First-principles data

At the r²SCAN level, Sn₅SSe₃Te [I4mm, no. 107] (P = 0.5 GPa) shows a volume of 28.0 Å³ per atom.
According to PBEsol, CdZn₅SSe₅ [P3m1, no. 156] (under uniaxial strain of -2.4% in the [112̄0] direction) has a volume of 22.6 Å³ per atom.
According to PBEsol, SBN50 [P2/m, no. 10] has a volume of 13.4 Å³ per atom.
According to PBEsol, In₃PAsSb [P3m1, no. 156] has a density of 5.402 g/cm³, a mean distance to the nearest neighbour of 2.626 Å, a lattice constant a of 4.355 Å, a lattice constant c of 10.71 Å and a mean distance from the In site to its 4 nearest neighbours of 2.673 Å.
According to HSE06+D3(BJ), C₂₈H₁₅N₅ [P1̄, no. 2] (P = 2 GPa) (remark: doubtful: the cell isn't fully relaxed) has a theoretical band gap of 0.39 eV.
At the MS0 level, C₁₄H₁₀N₄O₄ [P1̄, no. 2] (P = 2 GPa) shows a theoretical band gap of 3.18 eV.
According to HSE06, MgHfNi₄ intermetallic [F4̄3m, no. 216] has a theoretical band gap of 0.00 eV.
At the r²SCAN level, dinickel germanide [P6̄2m, no. 189] (using the Pt₂Ge cell parameters) shows a mean distance to the nearest neighbour of 2.500 Å and a mean distance from the Ni site to its first shell of neighbours of 2.785 Å.